DFT results

Q: What does a learned potential, Reuss's bound at 300 K, on a structure that the potential relaxed and DFT didn't give for PrRhTl4Pb (P4/mmm)?
A: The Reuss bulk modulus at room temperature from a machine-learning interatomic potential is 65.5 GPa.

Task: estimate the a learned potential, Reuss's bound at 300 K, on a structure that the potential relaxed and DFT didn't result for KLaS2 (Fd-3m).
Answer: Reuss bulk modulus at room temperature from a machine-learning interatomic potential 44.9 GPa

Q: What does a learned potential, Reuss's bound at 300 K, on a structure that the potential relaxed and DFT didn't give for Cu4KP2 (R-3m, No. 166)?
A: The Reuss bulk modulus at room temperature from a machine-learning interatomic potential is 57.2 GPa.

Q: What does a learned potential, Reuss's bound at 300 K, on a structure that the potential relaxed and DFT didn't give for Ba2La2Sb3 (I213)?
A: The Reuss bulk modulus at room temperature from a machine-learning interatomic potential is 46.1 GPa.

Q: What does a learned potential, Reuss's bound at 300 K, on a structure that the potential relaxed and DFT didn't give for Ag4Pd7Ge6 (Im-3m, No. 229)?
A: The Reuss bulk modulus at room temperature from a machine-learning interatomic potential is 132.8 GPa.

Q: What does a learned potential, Reuss's bound at 300 K, on a structure that the potential relaxed and DFT didn't give for Mg2Ir4CuSiB2 (P4/mbm)?
A: The Reuss bulk modulus at room temperature from a machine-learning interatomic potential is 214 GPa.

Q: What does a learned potential, Reuss's bound at 300 K, on a structure that the potential relaxed and DFT didn't give for SnPdNiTm (F-43m, No. 216)?
A: The Reuss bulk modulus at room temperature from a machine-learning interatomic potential is 117.1 GPa.

Q: What does a learned potential, Reuss's bound at 300 K, on a structure that the potential relaxed and DFT didn't give for Bi12Os4Ba (Im-3, No. 204)?
A: The Reuss bulk modulus at room temperature from a machine-learning interatomic potential is 82.3 GPa.